According to DFT (PBE), AlSc2 (P6_3/mmc) (remark: doubtful) has a density of states within about 0.4 eV of the Fermi energy of 1.067 states/eV per atom.

At the r2SCAN+SOC level, a neutral Si-on-Ge antisite in C3GeSi4 (P-4m2) (calculated in a cell of 32 atoms) shows a density of states within about 0.4 eV of the Fermi energy of 0.138 states/eV per atom.

According to DFT-LDA, GaAl5As2P4 (Cm) has a density of states within about 0.4 eV of the Fermi energy of 0.243 states/eV per atom.

At the AM05 level, Ga4Ti2Y (I4/mmm) shows a density of states within about 0.4 eV of the Fermi energy of 0.769 states/eV per atom.

According to PW91, AgIn3 (P6_3/mmc) has a density of states within about 0.4 eV of the Fermi energy of 0.408 states/eV per atom.

At the r2SCAN meta-GGA level, a Ge-on-Si substitution in C40 Si2V (16.7% Ge substitution) shows a density of states within about 0.4 eV of the Fermi energy of 0.443 states/eV per atom.

At the DFT-LDA level, Cd substituting for Sn (site 1 of 2) in ZrAg5Sn2 (Pmm2) (1 in 8) shows a density of states within about 0.4 eV of the Fermi energy of 0.435 states/eV per atom.

At the DFT (PBEsol) level, an In-on-Pd substitution in Cu4LaPd (R3m) (substitution level 1/4) shows a density of states within about 0.4 eV of the Fermi energy of 0.444 states/eV per atom.

According to vdW-DF-cx, Ge2MoSi4W2 (Cm) has a density of states within about 0.4 eV of the Fermi energy of 0.168 states/eV per atom.

According to DFT (PBE), a Zn-on-Si substitution (next to 2 Si, 4 Ti and 3 Zr) in Si2TiZr (P2_1/m) (+1% biaxial strain in the (100) plane (indexed on the ordered cell), 12.5% Zn doping) has a density of states within about 0.4 eV of the Fermi energy of 0.486 states/eV per atom.

According to r2SCAN meta-GGA, an O-on-N substitution in Fe3NPd (Pm-3m) (25% O substitution) has a density of states within about 0.4 eV of the Fermi energy of 0.652 states/eV per atom, a near-E_F spin polarization of -80.51 %, a total magnetization of the cell of 33.98 Bohr magnetons and a largest local spin magnetic moment μ_spin of 2.824 Bohr magnetons.

According to GFN1-xTB (tight binding), Si4Ge3Sn (P3m1) has a density of states within about 0.4 eV of the Fermi energy of 0.110 states/eV per atom.

According to DFT (PBE), α-CTa2 (P-3m1) has a density of states within about 0.4 eV of the Fermi energy of 0.261 states/eV per atom.

At the SCAN level, Ni3PdRu4Si4 (Pm) shows a density of states within about 0.4 eV of the Fermi energy of 0.664 states/eV per atom.

According to r2SCAN meta-GGA, AlBaSi (P-6m2) has a density of states within about 0.4 eV of the Fermi energy of 0.478 states/eV per atom.

According to revPBE, Au at a substitutional site in hcp Ru (P6_3/mmc) (6.25% Au substitution) has a density of states within about 0.4 eV of the Fermi energy of 0.986 states/eV per atom.

At the r2SCAN+D3(BJ) level, a neutral S vacancy in CuC2N2S2 (P-1) (28-atom cell) shows a density of states within about 0.4 eV of the Fermi energy of 0.268 states/eV per atom.

At the optB88-vdW level, a Li-on-Ni substitution in AgNi2Sn (Fm-3m) (substitution level 1/16) shows a density of states within about 0.4 eV of the Fermi energy of 0.565 states/eV per atom.

According to DFT (PBE), B substituting for C in rock-salt HfC (Fm-3m) (1 in 16) has a density of states within about 0.4 eV of the Fermi energy of 0.161 states/eV per atom.

According to DFT-LDA, Ti3Pb (P63/mmc) (under +1.2% of biaxial strain in the (0001) plane) has a density of states within about 0.4 eV of the Fermi energy of 1.262 states/eV per atom.

According to DFT (PBEsol), a neutral Ag-on-Li antisite (next to 8 Li) in AgLi3 (Fm-3m) (calculated in a cell of 32 atoms) has a density of states within about 0.4 eV of the Fermi energy of 0.366 states/eV per atom.

According to DFT (PBE), NbSi2Ti (Immm) has a density of states within about 0.4 eV of the Fermi energy of 0.520 states/eV per atom.

At the SCAN level, a Ta-on-Hf substitution in C14 Al2Hf (substitution level 1/12) shows a density of states within about 0.4 eV of the Fermi energy of 0.317 states/eV per atom.

According to r2SCAN+rVV10, NbS4Sn (P2/m) has a density of states within about 0.4 eV of the Fermi energy of 0.339 states/eV per atom.